DFT results

[r2SCAN+rVV10] M-phase (P21/c) ZrO2 (-111) film with 6 layers of metal ions and vacuum on both sides, bare, doped with 2 Ga for Zr and 1 O vacancy per 44 Å² cell, dopants in the second cation layer (remark: not checked against measurements): E_sol per Ga (β-Ga2O3 → monoclinic ZrO2) = 1.028 eV per Ga, ΔE_vac(doped) − ΔE_vac(undoped) with ΔE_vac taken as dopant-side face minus far face = 0.11 eV
[PBEsol on r2SCAN+rVV10 geometries] free-standing wurtzite (P6_3mc) AlN(10-10) slab with 6 cation layers, 3×2 cell, bare, doped with 1 Ga for Al per 92 Å² cell, dopants in the middle layers (remark: not checked against measurements): solution energy (taking up wurtzite GaN and giving off wurtzite AlN) = 0.056 eV per Ga, magnitude of the dopant-induced change in the vacuum potential step across the slab = 0.00 eV
[PBEsol on r2SCAN+rVV10 geometries] unsupported (110) slab of rutile SnO2 (space group P42/mnm) containing 6 cation layers, 2×1 cell, bare, doped with 2 Ga for Sn and 1 O vacancy per 43 Å² cell, dopants in the outermost cation layer (remark: not checked against measurements): solution energy (taking up β-Ga2O3 and giving off rutile SnO2) = 0.269 eV per Ga, ΔE_vac(doped) − ΔE_vac(undoped) with ΔE_vac taken as dopant-side face minus far face = 0.10 eV
[one-shot HSE06 on r2SCAN+rVV10 orbitals and geometries] 7-cation-layer α-Al2O3(0001) slab (corundum, R-3c) in vacuum, indexed on a 4.8 × 4.8 × 13.0 Å cell, 2×2 cell, bare, doped with 1 Ga for Al per 78 Å² cell, dopants in the second cation layer (remark: not checked against measurements): solution energy (taking up β-Ga2O3 and giving off corundum) = 0.234 eV per Ga